Computed values

PBEsol gives AlB2-type magnesium diboride in P6/mmm (+3% shear strain between [1-100] and [11-20]) a lowest optical phonon frequency at Γ (imaginary shown as negative) of 329.3 1/cm.
r²SCAN predicts that IO6ScSn in P312 (-1.2% biaxial strain in the (0001) plane) has an atomic volume of 14 Å3/atom.
r²SCAN predicts that Ni2PbPt in I-4m2 (on the lattice of PtNi2Ga) has a DOS near EF (about ±0.2 eV) of 0.445 states/eV per atom, a Fermi velocity averaged over the Fermi surface of 5.651 10⁵ m/s and a maximum atom-resolved spin moment of 0.000 Bohr magnetons.
HSE06 gives ordered Mg0.2Zn0.8S0.6Te0.4 in Imm2 a computed direct gap Eg,dir of 2.079 eV.
r²SCAN gives ordered GaP0.8Sb0.2 in R3m (at 6 GPa) a volumetric strain of -6.456 %.
HISS predicts that CoKO2 in P4/nmm (remark: not the ground state) has a maximum atom-resolved spin moment of 2.972 Bohr magnetons.
PET-MAD-S 1.6 (machine-learned potential) gives ordered HfTa0.5Nb2.5S6 in P1 a B0 of 66 GPa.
HSE06 gives Au10InSn in C2/m a computed Eg of 0.0 eV.
r²SCAN gives V4PtZn in P4/mmm (remark: without LO-TO splitting) an ω_max(Γ) of 318 1/cm.
r²SCAN gives La3YRh4 in Cm an atomic volume of 23 Å3/atom.
PBEsol gives CoCuP in P4/nmm an atomic volume of 12 Å3/atom.
PET-OMat-S+D3(BJ) (machine-learned potential) gives ordered Sc0.375In0.375Ga0.25N in P2/m (+2.4% biaxial strain in the (010) plane, other dimensions held) an energy relative to the unstrained structure of 16.63 meV/atom and an average of the two in-plane principal stresses (tension taken as positive) of 9.229 GPa.